Computed values

Task: estimate the DFT-r2SCAN result for ordered CaSe0.5Te0.5 (No. 187).
Answer: ΔH_f -1.93 eV per atom

Task: estimate the DFT-r2SCAN result for ZrHfIr6 (P4/mmm).
Answer: ΔH_f -0.82 eV per atom

Q: What does rSCAN give for Al3W8C (No. 89) (remark: doubtful: it includes the strain energy of another functional's geometry)?
A: The ΔH_f is 0.29 eV per atom.

Task: estimate the PET-OMat-S (machine-learned potential) result for ZnCuTi2 (No. 139).
Answer: ΔH_f -0.13 eV per atom

Task: estimate the PET-MAD-S 1.6 (machine-learned potential) result for Hf5C2Ge2Sn (R3m).
Answer: ΔH_f -0.08 eV per atom

Q: What does DFT-HSE06 give for NiPd2IrGe2 (No. 115) (remark: doubtful: it includes the strain energy of another functional's geometry)?
A: The ΔH_f is -0.55 eV per atom.

Q: What does DFT (LDA) give for TiSn2Se6 (No. 12) (remark: doubtful: it includes the strain energy of another functional's geometry)?
A: The ΔH_f is -0.50 eV per atom.

Task: estimate the RPA@r2SCAN result for GaP (No. 187).
Answer: ΔH_f 0.14 eV per atom
In the lab, GaP (cubic, F-43m) shows a formation enthalpy of -102 kJ/mol.

Q: What does DFT-PBEsol give for ordered Mg0.25Zn0.75S0.625Se0.375 (No. 156)?
A: The ΔH_f is -0.89 eV per atom.

Task: estimate the AM05 result for Sc5AlN6 (P2/m) (remark: doubtful: it includes the strain energy of another functional's geometry).
Answer: ΔH_f -1.79 eV per atom

Q: What does OFR2 give for GaInCdSe2Te2 (No. 5)?
A: The ΔH_f is -0.53 eV per atom.

Task: estimate the DFT-HSE06 result for Sn2AuCu3 (No. 164).
Answer: ΔH_f 0.06 eV per atom

Q: What does SCAN+rVV10 give for InAgZr6 (No. 200)?
A: The ΔH_f is -0.23 eV per atom.

Task: estimate the SevenNet-l3i5 (machine-learned potential) result for Ga5B2As4Sb3 (No. 160).
Answer: ΔH_f 0.02 eV per atom

Task: estimate the DFT (LDA) result for BeZn2SeTe2 (P63mc).
Answer: ΔH_f -0.45 eV per atom

Task: estimate the PET-OMAD-S (machine-learned potential) result for PdNb2Si2 (No. 71).
Answer: ΔH_f -0.72 eV per atom